Simulation summary

Ra2BiCoO6 (I4/mmm) | HSE06 | HSE06 band gap 1.28 eV
K2CoVO4(OH) (Ama2) | HSE06 | HSE06 band gap 4.03 eV
Cr2Th3P2O4 (I4/mmm) | HSE06 | HSE06 band gap 0.10 eV
LiCuFe4O8 (R3m) | HSE06 | HSE06 band gap 1.58 eV
Ba3In2UO9 (P-3m1) | HSE06 | HSE06 band gap 3.22 eV
LiBi2FeS5 (P2/m) | HSE06 | HSE06 band gap 1.40 eV
FeGeOsO6 (P312) | HSE06 | HSE06 band gap 1.80 eV
TiMoBr2Cl4 (C2) | HSE06 | HSE06 band gap 2.70 eV
KCuGaF6 (P4mm) | HSE06 | HSE06 band gap 4.64 eV
K2CrMnP2 (Pccm) | HSE06 | HSE06 band gap 0.49 eV
Zn3Fe3O8 (C2/m) | HSE06 | HSE06 band gap 1.03 eV
EuB4O7 (Pmn21) | HSE06 | HSE06 band gap 4.83 eV
EuClF (P4/nmm) | HSE06 | HSE06 band gap 3.12 eV
Cs6Fe4O9 (C2) | HSE06 | HSE06 band gap 3.72 eV
Ba2NiTaO6 (R-3m) | HSE06 | HSE06 band gap 3.16 eV
EuB2O3F2 (P31m) | HSE06 | HSE06 band gap 4.92 eV
NaBa2OsO6 (Fm-3m) | HSE06 | HSE06 band gap 1.10 eV
Li4Fe5MoO10 (P-1) | HSE06 | HSE06 band gap 1.13 eV
CuCoMn2Se4 (I-4) | HSE06 | HSE06 band gap 0.00 eV
alpha-FeO(OH) | HSE06 | HSE06 band gap 3.36 eV